First-principles data

Ca₂Ni₃CuP₄ (space group P-4m2) was studied in DFT-r2SCAN, where its colour CIELAB (L*) equals 72, its colour CIELAB (a*) equals 7, its colour CIELAB (b*) equals 22 and its colour CIELAB (C*) equals 23.
BaZn₄Sn₃ (space group P4/mmm) was studied in DFT-r2SCAN, where its colour CIELAB (L*) equals 79, its colour CIELAB (a*) equals 2, its colour CIELAB (b*) equals -4 and its colour CIELAB (C*) equals 5.
Within DFT-r2SCAN, ScZnGa4 (space group Immm) is found to have a colour CIELAB (L*) of 86, a colour CIELAB (a*) of -1, a colour CIELAB (b*) of -2 and a colour CIELAB (C*) of 3.
Ti₂NbSi₂ (space group P4/mbm) was studied in DFT-r2SCAN, where its colour CIELAB (L*) equals 76, its colour CIELAB (a*) equals 0.00, its colour CIELAB (b*) equals 1 and its colour CIELAB (C*) equals 1.